Crystal; Symmetry; Case; Functional; Remark; Result
Ni3CuAl4; Im-3m; neutral Ni vacancy (VNi), 32-atom cell, from the pure elements; HSE; doubtful: it includes the strain energy of another functional's geometry; formation energy E_f 1.42 eV
Be2ZnTe3; Cc; (010) surface, 6.1 Å film; HSE; -; E_vac − E_CBM 3.64 eV
CrIr2Rh; I4/mmm; -; PET-OMat-S (machine-learned potential); -; lowest zone-center optical phonon frequency (negative if imaginary) 131.0 cm⁻¹
thortveitite-type Sc2Ge2O7; -; -; rigid-ion Morse (force field); -; cell volume per atom 12.6 Å3/atom
Sr3CaZn2 (110); P4/mmm; 10.9 Å film; GGA-PBEsol; -; E_vac − EF 2.76 eV
SrSn2Te3; P-3m1; -; DFT-LDA; doubtful: it includes the strain energy of another functional's geometry; formation energy per atom -0.71 eV/atom
CdBe2Se2S; Cc; -; MS0; doubtful: it includes the strain energy of another functional's geometry; formation energy per atom -0.84 eV/atom
Co2Ni4Al9; R3; -; r²SCAN; -; cell volume per atom 13.4 Å3/atom
Pb3SnSe3Te; Amm2; neutral Se vacancy (next to 4 Pb and 2 Sn), 32-atom cell; r²SCAN; -; "average outward movement of the atoms coordinating the defect site -0.077 Å; greatest distance moved by any host atom 0.165 Å"
Ga3AlN3As; Pm; In substitutional on Ga (InGa) (site 4 of 6), 1 in 12; GGA-PBEsol; -; DOS within ~0.4 eV of EF 0.057 states/eV per atom
Y3Ru2In (110); P4/mmm; 9.7 Å film; GGA-PBEsol; -; DOS within ~0.2 eV of EF 0.799 states/eV per atom
SrTiN2; -; thin film exposing the (100) face, about 10 Å thick, with Hf for the outermost Ti; HISS+SOC; -; E_vac − E_CBM 1.19 eV